DFT results

crystal  space group  method  result
Ti₅GaAl₄  P4/mmm, no. 123  r2SCAN meta-GGA  average imaginary part of the interband relative permittivity (800–2500 nm) 25
HfZrCuZn  F4̄3m, no. 216  r2SCAN meta-GGA  real permittivity ε′ at 633 nm 1.7; imaginary relative permittivity (2nk) at 633 nm 20
FePaGe₂O₈  I4̄m2, no. 119  HSE06 hybrid DFT  calculated smallest valence-to-conduction band separation at the same k-point 3.67 eV; calculated E_gap with SO coupling 3.37 eV
alpha-dicobalt silicate  -  r2SCAN+U  average electron effective mass 11.00 m_e